Calculated properties

amorphous-phase Al₃O₃N, reaction Al-O + HBr → Al-Br + H-O of one molecule with one Al-O bond, at one 1.76 Å bond picked as typical, with the attacked Al bonded to 2 O and 2 N, and the leaving O to 3 Al at angles of 93° and 137° to the bond, before the molecule comes; r2SCAN+rVV10 (remark: a learned potential made the glass); net Bader charge of the aluminum atom under attack 2.43 e; atoms-in-molecules (AIM) net charge of the leaving oxygen -1.68 e
amorphous-phase HfAl₂O₅, reaction Al-O + H2 → Al-H + H-O of one molecule with one Al-O bond, empty site before the molecule arrives, a chosen 1.79 Å Al–O bond whose attacked Al is bonded to 4 O and whose leaving O is bonded to 1 Al and 2 Hf at 120° and 128° to it; r2SCAN+rVV10 (remark: a learned potential made the glass); net Bader charge of the aluminum atom under attack 2.49 e; atoms-in-molecules (AIM) net charge of the leaving oxygen -1.43 e